one Ga atom on substrate-free monolayer 1H-WSe2 with a W-centred vacancy complex that includes all six Se neighbours, three from each face, at its adsorption site | r²SCAN+rVV10 | Q_B(Ga) -0.04 e | minimum Ga–W distance 3.02 Å
amorphous InGaZnO4 with 6.9 OH per nm², surface Ga atom (bonded to 3 O, and to C of the adsorbate; 1.1 Å below the adsorbate-free surface's top heavy atom) beside intact adsorbed C2H4, coverage 0.86 per nm² | r²SCAN on r²SCAN+rVV10 geometries (remark: one small patch, and a learned potential made the glass; the surface is metastable, as it has a lower form; a bond of the surface opens) | net Bader charge of the gallium atom in the ground state 1.69 e | Ga Bader charge (core-hole state, incl. hole charge) 2.03 e
GaN(0001), with three F for every four top Ga atoms, surface Ga atom (bonded to 3 N and F; 1.8 Å below the surface's top heavy atom; one of 6 alike) | r²SCAN on r²SCAN+rVV10 geometries (remark: the slab has an unscreened polarization field) | net Bader charge of the gallium atom in the ground state 1.75 e | Ga Bader charge (core-hole state, incl. hole charge) 2.07 e
zincblende GaAs [F-43m, cubic], B_{As}, charge -2, atom: Ga with 1 B at 2.08 Å and 3 As at 2.53 Å, 2.1 Å from the defect | r2SCAN | net Bader charge on Ga in the ground state 0.60 e | change in Ga Bader charge relative to the perfect crystal -0.07 e
one Ga atom on a substrate-free 1H-TaS2 single layer with an isolated S vacancy in the upper atomic plane of S, adsorbed state for incidence from below | rev-vdW-DF2 | Q_B(Ga) 0.64 e | m_Hirshfeld(Ga) 0.00 μB | total magnetic moment 0 μB | minimum Ga–S distance 2.67 Å | minimum Ga–Ta distance 3.37 Å
AlN [P63mc], Ga on Al's site at the inversion domain boundary of the type IDB* on (10-10), charge 0 | r2SCAN | Bader charge on Ga at the site closest to the fault plane 1.66 e | distance between gallium and its closest atom, for Ga on the site nearest the fault plane 1.918 Å | Bader charge on Ga in the bulk-like region far from the fault 1.66 e | nearest-neighbor distance of Ga far from the fault 1.938 Å | relaxation volume far from the fault 1.9 Å^3
SiC [P63mc, hexagonal], gallium substituting for silicon at a (0001) quadruple Shockley-type stacking fault, (4,4) in Zhdanov notation,, 4H polytype, Zhdanov symbol read towards the Si-terminated face, charge state q = -1 | r²SCAN (VASP) | Bader charge on Ga at the site closest to the fault plane 1.3 e | minimum Ga–C separation for the site nearest the fault plane 1.995 Å | off-center displacement of Ga at the site closest to the fault plane 0.00 Å | Bader charge on Ga in the bulk-like region far from the fault 1.3 e | d_min(Ga–C) far from the fault 1.995 Å | off-site shift Δr(Ga) at a site remote from the fault 0.00 Å
Ga_i in amorphous InGaZnO4, in charge state +3, mean value across supercells | r2SCAN (remark: a learned potential made the glass) | Bader charge of Ga at the start of migration 1.93 e | net spin moment at the start of migration 0 μB | nearest-neighbor distance of Ga in the initial state of migration 1.81 Å | strain energy of the amorphous host at the initial state of the hop 5.36 eV
Ge [P63/mmc, hexagonal], Ga substituting for Ge at the I3-type (T2) stacking fault on the (0001) plane, q = -1 | r²SCAN (VASP) | Bader charge on Ga at the site closest to the fault plane 0.3 e | minimum Ga–Ge separation for the site nearest the fault plane 2.423 Å | off-center displacement of Ga at the site closest to the fault plane 0.00 Å | Bader charge on Ga in the bulk-like region far from the fault 0.3 e | d_min(Ga–Ge) far from the fault 2.425 Å | off-site shift Δr(Ga) at a site remote from the fault 0.00 Å
Ga_i in amorphous TaN, seeded in the largest open-volume sites and relaxed, site-averaged | r2SCAN (remark: a learned potential made the glass) | Ga Bader charge at the local minimum 0.12 e | atoms-in-molecules (AIM) volume of Ga at its stable site 14.8 Å^3 | magnetic moment of Ga at rest (not at a saddle point) 0.0 μB | minimum interatomic distance to Ga at its resting site 2.15 Å
monoclinic Ga2O3, Al_{Ga}–Si_{Ga} pair, defect charge +1, Ga sites with CN = 6 (host Ga–O 1.94–2.07 Å) and CN = 4 (host Ga–O 1.84–1.87 Å) | r2SCAN | mean net Bader charge of 2 gallium atoms located 3.4 Å from the center of the defect (algebraically lower of 2 site types there) 1.92 e | Ga Bader charge averaged over 2 atoms of the type with the higher signed value among 2 types 3.4 Å from the defect center 1.99 e | net Bader charge of one oxygen atom located 3.5 Å from the center of the defect, for the lower-valued of 2 kinds of site there -1.38 e | q_Bader(O) for one atom 3.5 Å from the defect center (higher of 2 distinct values at this distance) -1.29 e | ⟨q_Bader⟩ over 2 Ga atoms at 4.8 Å from the defect centre 2.00 e
WSi2 [I4/mmm, tetragonal], Ga_Si at the (110) stacking fault, 1/4[1-11] translation across the fault plane | r2SCAN | Bader charge on Ga at the site closest to the fault plane 0.16 e | distance between gallium and its closest atom, for Ga on the site nearest the fault plane 2.58 Å | Bader charge on Ga in the bulk-like region far from the fault 0.16 e | nearest-neighbor distance of Ga far from the fault 2.58 Å | relaxation volume far from the fault 2.5 Å^3
OH-terminated amorphous Al2O3 (7.2 OH nm⁻²), Ga atom (bonded to 3 Cl, and to O of the surface) of intact adsorbed GaCl3, surface concentration Γ = 0.90 nm⁻² | r²SCAN on r²SCAN+rVV10 geometries (remark: one small patch, and a learned potential made the glass; the surface is metastable, as it has a lower form; a bond of the surface opens) | net Bader charge of the gallium atom in the ground state 1.68 e | Ga Bader charge (core-hole state, incl. hole charge) 2.00 e | Bader electron gain ΔN of the adsorbate in response to core ionization (overestimates the transferred charge) 0.16
adsorbate-free Si(100) with buckled Si-Si dimers in a p(2×2) arrangement, Ga atom (in C2H6Ga; bonded to 2 C, and to Si of the surface) of reacted GaMe3 (split into C2H6Ga (on Si) and CH3 (on Si)), surface concentration Γ = 0.85 nm⁻² | r²SCAN on r²SCAN+rVV10 geometries (remark: other products may be lower) | net Bader charge of the gallium atom in the ground state 0.94 e | Ga Bader charge (core-hole state, incl. hole charge) 0.86 e | Bader electron gain ΔN of the adsorbate in response to core ionization (overestimates the transferred charge) 0.73
Ga single atom + 2 V_S2 (adjacent columns) in free-standing 1H-MoS2 monolayer, at its adsorption site | r²SCAN+rVV10 | Q_B(Ga) 0.47 e | m_Hirshfeld(Ga) 0.01 μB | total magnetic moment 1 μB | minimum Ga–Mo distance 3.03 Å
bare Rh(111) surface, Ga atom (in C2H5Ga; bonded to C, and to 3 Rh of the surface) of reacted GaEt3 (split into C2H5Ga (on Rh) and 2 × C2H5 (on Rh)), surface concentration Γ = 1.01 nm⁻² | r²SCAN on r²SCAN+rVV10 geometries (remark: other products may be lower) | net Bader charge of the gallium atom in the ground state 0.80 e | Ga Bader charge (core-hole state, incl. hole charge) 0.75 e | Bader electron gain ΔN of the adsorbate in response to core ionization (overestimates the transferred charge) 1.02